Simulation summary

When the reaction O-AlCl2* + H → O-AlCl* + HCl (ligand's removal by a hydrogen atom; following O-H* + AlCl3 → O-AlCl2* + HCl; the grafted Al is bonded to one O and one OH of the surface) on α-cristobalite SiO2(101) surface with a single-silanol density of 4.9 nm⁻² (1.63 nm² cell) is calculated with transition-state theory on RPBE//r2SCAN+rVV10 (remark: not checked against measurements), the log10 of the reaction rate per free site in s⁻¹ from the gas at 1 Torr and 100 °C is -6.2, the log10 of the reaction rate per free site in s⁻¹ from the gas at 1 Torr and 200 °C is -3.8, the log10 of the reaction rate per free site in s⁻¹ from the gas at 1 Torr and 300 °C is -2.2 and the log10 of the reaction rate per free site in s⁻¹ from the gas at 1 Torr and 400 °C is -1.1.

When the reaction N-SiH2(NEt2)* + NH2 → N-SiH(NEt2)* + NH3 (hydrogen abstraction by a radical; following N-H* + SiH2(NEt2)2 → N-SiH2(NEt2)* + HNEt2; the grafted Si is bonded to one NH of the surface) on β-Si3N4(0001) (NH2: 6.0/nm², NH: 6.0/nm²) (1.50 nm² cell) is calculated with transition-state theory on RPBE//r2SCAN+rVV10 (remark: not checked against measurements), the log10 of the reaction rate per free site (s⁻¹) from the gas phase at 1 Torr and 100 °C is 3.9, the log10 of the reaction rate per free site (s⁻¹) from the gas phase at 1 Torr and 200 °C is 3.8, the log10 of the reaction rate per free site (s⁻¹) from the gas phase at 1 Torr and 300 °C is 3.8 and the log10 of the reaction rate per free site (s⁻¹) from the gas phase at 1 Torr and 400 °C is 3.8.

We ran transition-state theory on ωB97M-V//r2SCAN+rVV10 with a CCSD(T) cluster correction on the reaction GeH4(g) + Cl* → GeH3* + HCl(g) (exchange with a surface group; the two bonds swap partners) at a surface Si atom on Cl-terminated Si(001)-(2×1) (2.36 nm² cell) (remark: not checked against measurements) and found that its log10 of the reaction rate per free site in s⁻¹ from the gas at 1 Torr and 400 °C is -11.0, its log10 of the reaction rate per free site in s⁻¹ from the gas at 1 Torr and 600 °C is -7.7, its log10 of the reaction rate per free site in s⁻¹ from the gas at 1 Torr and 800 °C is -5.6 and its log10 of the reaction rate per free site in s⁻¹ from the gas at 1 Torr and 1000 °C is -4.1.

When the reaction CH3Cl(g) → CH3* + Cl* (dissociative adsorption) at two neighbouring top atoms (bare C and bare C) on otherwise H-covered (000-1) surface of 4H-SiC (0.98 nm² cell) is calculated with transition-state theory on rev-vdW-DF2//r2SCAN+rVV10 (remark: r2SCAN+rVV10 missed its lab check on barriers; a higher saddle may lie on the way; a spin crossing wasn't calculated), the log10 of the reaction rate per free site in s⁻¹ from the gas at 1 Torr and 1100 °C is 1.2, the log10 of the reaction rate per free site in s⁻¹ from the gas at 1 Torr and 1350 °C is 1.6 and the log10 of the reaction rate per free site in s⁻¹ from the gas at 1 Torr and 1600 °C is 2.0.

We ran transition-state theory on RPBE//r2SCAN+rVV10 on the reaction SiH3Cl(g) → SiH3* + Cl* (dissociative adsorption; SiH3 goes to the Ge atom and Cl to the Si atom) at the two atoms of one dimer (bare Si and bare Ge) on H/Si(001)-(2×1), H-covered everywhere but the reaction site (2.36 nm² cell) (remark: r2SCAN+rVV10 missed its lab check on barriers) and found that its log10 of the reaction rate per free site in s⁻¹ from the gas at 1 Torr and 400 °C is -1.4, its log10 of the reaction rate per free site in s⁻¹ from the gas at 1 Torr and 600 °C is -0.6, its log10 of the reaction rate per free site in s⁻¹ from the gas at 1 Torr and 800 °C is 0.0 and its log10 of the reaction rate per free site in s⁻¹ from the gas at 1 Torr and 1000 °C is 0.4.

We ran transition-state theory on r2SCAN+rVV10 on the etch step CH2F2(g) → CH2F (on 1 Hf and 1 O) + F (on 2 Hf) (CH2F2 breaking its C-F bond) on unmodified (001) face of monoclinic-phase HfO2 (1.06 nm² cell) (remark: not checked against measurements; the surface is metastable, as it has a lower form) and found that its log10 of the reaction rate per free site (s⁻¹) from the gas at 1 Torr and 250 °C is -0.7, its log10 of the reaction rate per free site (s⁻¹) from the gas at 1 Torr and 600 °C is 0.4, its log10 k_ads→TS (s⁻¹) at 25 °C, adsorbed state as reactant is -4.1, its log10 k_ads→TS (s⁻¹) at 250 °C, adsorbed state as reactant is 2.9 and its log10 k_ads→TS (s⁻¹) at 600 °C, adsorbed state as reactant is 6.7.

We ran transition-state theory on RPBE//r2SCAN+rVV10 on the reaction Ge-H* + HfCl4 → Ge-HfCl3* + HCl (ligand exchange on a hydrogen-ended surface) on Ge(100)-(2×1) with H-Ge-Ge-H surface dimers (1.28 nm² cell) (remark: not checked against measurements; the products lie above the transition state) and found that its log10 of the reaction rate per free site in s⁻¹ from the gas at 1 Torr and 100 °C is -24.7, its log10 of the reaction rate per free site in s⁻¹ from the gas at 1 Torr and 200 °C is -19.1, its log10 of the reaction rate per free site in s⁻¹ from the gas at 1 Torr and 300 °C is -15.5 and its log10 of the reaction rate per free site in s⁻¹ from the gas at 1 Torr and 400 °C is -12.9.

When the ligand transfer F* + SiCl4 → Cl* + SiFCl3, which hands Cl to a top Al atom (originally bonded to 5 F) on (01-12) surface of α-AlF3 at its pentacoordinate site (1.92 nm² cell) is calculated with transition-state theory on rev-vdW-DF2//r2SCAN+rVV10 (remark: r2SCAN+rVV10 missed its lab check on barriers; the products lie above the transition state; this method's largest rise lies between other states), the log10 of the reaction rate per free site (s⁻¹) from the gas at 1 Torr and 150 °C is 2.2, the log10 of the reaction rate per free site (s⁻¹) from the gas at 1 Torr and 250 °C is 1.8, the log10 of the reaction rate per free site (s⁻¹) from the gas at 1 Torr and 350 °C is 1.6, the log10 k_ads→TS (s⁻¹) at 150 °C, adsorbed state as reactant is 8.3, the log10 k_ads→TS (s⁻¹) at 250 °C, adsorbed state as reactant is 9.0 and the log10 k_ads→TS (s⁻¹) at 350 °C, adsorbed state as reactant is 9.4.

When the etch step CH3F(g) → CH3 (on 1 O) + F (on 2 In) (CH3F breaking its C-F bond) on bare bixbyite In2O3(111) (1.78 nm² cell) is calculated with transition-state theory on RPBE//r2SCAN+rVV10 (remark: not checked against measurements), the log10 of the reaction rate per free site in s⁻¹ from the gas phase at 1 Torr and 25 °C is -22.7, the log10 of the reaction rate per free site in s⁻¹ from the gas phase at 1 Torr and 250 °C is -11.6, the log10 of the reaction rate per free site in s⁻¹ from the gas phase at 1 Torr and 600 °C is -5.4 and the log10 of the elementary-step rate constant in s⁻¹ from the adsorbed state at T = 25 °C is -14.8.

When the reaction Ga(CH3)3(g) → Ga(CH3)2* + CH3* (dissociative adsorption) at the two atoms of one dimer (bare As and bare As) on clean GaAs(001)-c(4×4)β (the dimer is the middle one of its block, 1.28 nm² cell) is calculated with transition-state theory on r2SCAN+rVV10 (remark: this method missed its lab check on barriers), the log10 of the reaction rate per free site in s⁻¹ from the gas at 1 Torr and 400 °C is -6.2, the log10 of the reaction rate per free site in s⁻¹ from the gas at 1 Torr and 550 °C is -5.0, the log10 of the reaction rate per free site in s⁻¹ from the gas at 1 Torr and 700 °C is -4.1, the log10 k_ads→TS (k in s⁻¹) at 400 °C is 2.3, the log10 k_ads→TS (k in s⁻¹) at 550 °C is 4.1 and the log10 k_ads→TS (k in s⁻¹) at 700 °C is 5.4.

When the ligand transfer F* + SiCl4 → Cl* + SiFCl3, which hands Cl to a top Al atom (originally bonded to 3 O and 3 F; already with 1 Cl in place of as many F) on fluorinated α-Al2O3(0001), with 15.3 F per nm² (1.37 nm² cell) is calculated with transition-state theory on ωB97M-V//r2SCAN+rVV10 (remark: r2SCAN+rVV10 missed its lab check on barriers; a higher saddle may lie on the way; a surface atom is also pulled from its site), the log10 of the reaction rate per free site (s⁻¹) from the gas at 1 Torr and 150 °C is -28.0, the log10 of the reaction rate per free site (s⁻¹) from the gas at 1 Torr and 250 °C is -22.1, the log10 of the reaction rate per free site (s⁻¹) from the gas at 1 Torr and 350 °C is -18.2, the log10 k_ads→TS (s⁻¹) at 150 °C, adsorbed state as reactant is -20.7, the log10 k_ads→TS (s⁻¹) at 250 °C, adsorbed state as reactant is -14.2 and the log10 k_ads→TS (s⁻¹) at 350 °C, adsorbed state as reactant is -9.8.

When the reaction (O)2Sn(NMe2)2* + H2O → (O)2Sn(NMe2)(OH)* + HNMe2 (co-reactant's ligand exchange; following O-H* + Sn(NMe2)4 → O-Sn(NMe2)3* + HNMe2 and then O-H* + O-Sn(NMe2)3* → (O)2Sn(NMe2)2* + HNMe2; the grafted Sn is bonded to two O of the surface) on hydroxylated rutile SnO2(110) with 4.7 terminal OH and 4.7 bridging OH per nm² (1.29 nm² cell) is calculated with transition-state theory on ωB97M-V//r2SCAN+rVV10 (remark: r2SCAN+rVV10 missed its lab check on barriers; a lower path may exist; sensitive to the slab's thickness; the products lie above the transition state; the starting fragment isn't quite the equation's), the log10 of the reaction rate per free site in s⁻¹ from the gas at 1 Torr and 100 °C is 2.7, the log10 of the reaction rate per free site in s⁻¹ from the gas at 1 Torr and 200 °C is 2.4, the log10 of the reaction rate per free site in s⁻¹ from the gas at 1 Torr and 300 °C is 2.2, the log10 of the reaction rate per free site in s⁻¹ from the gas at 1 Torr and 400 °C is 2.1, the log10 k_ads→TS (k in s⁻¹) at 100 °C is 5.2 and the log10 k_ads→TS (k in s⁻¹) at 200 °C is 6.9.